Simulation summary

Ag1 Al1 Cu1 Ga1 O4 (I-4, #82) by r2SCAN meta-GGA -> energy of formation -1.69 eV/atom
intermetallic ZrAgGa<sub>2</sub> (P4/mmm, #123), P = 1.5 GPa by SG4 -> volume 16.9 Å³/atom
In1 Sb1 Se3 (R3c, #161) by DFT-LDA -> hole mass (harmonic mean over directions) 0.529 m_e
La<sub>3</sub>GaO (lanthanum gallium oxide) (Pm-3m, #221) by PET-OMAD-S (machine-learned potential) -> volume 24.6 Å³/atom
intermetallic Nb<sub>2</sub>RuCo (P4/mmm, #123) by HSE06 hybrid DFT -> energy of formation 0.03 eV/atom
intermetallic Mg<sub>2</sub>NbPd<sub>3</sub> (P4/mmm, #123) by AM05 -> density of states within about 0.2 eV of the Fermi level 0.453 states/eV per atom
TaMoAuPt (Pmmm) by HSE06 hybrid DFT -> energy of formation -0.20 eV/atom
InGa<sub>5</sub>AlSb<sub>7</sub> (indium gallium aluminum antimonide) (R3m, #160) by PET-MAD-S 1.6 (machine-learned potential) -> elastic constant C44 23.01 GPa, Poisson's ratio (Hill average) 0.266, Vickers hardness (empirical estimate) 3.965 GPa, longitudinal speed of sound in a polycrystal 3.929 km/s, transverse speed of sound in a polycrystal 2.218 km/s, elastic Debye temperature 236.8 K